Computed values

At the r2SCAN+rVV10 level, the rhombohedral KHS (11$\bar{2}$0) surface [R3m] (d$_{slab}$ = 12.3 Å) (remark: doubtful: it includes the strain energy of another functional's geometry) shows a surface energy per unit area of 0.30 J/m2.

According to DFT-r2SCAN, the trigonal ZnHgMg$_2$Te$_4$ (11$\bar{2}$0) surface [P3m1] (d$_{slab}$ = 6.7 Å) has a surface energy per unit area of 0.27 J/m2.

According to DFT-HSE06, the orthorhombic Au$_3$Lu (100) surface [Pmmn] (d$_{slab}$ = 9.8 Å) (remark: doubtful: it includes the strain energy of another functional's geometry) has a surface energy per unit area of 1.04 J/m2.

At the DFT-HSE06 level, the orthorhombic NiLa$_2$S (001) surface [Cmcm] (d$_{slab}$ = 6.2 Å) (remark: doubtful: it includes the strain energy of another functional's geometry) shows a surface energy per unit area of 0.98 J/m2.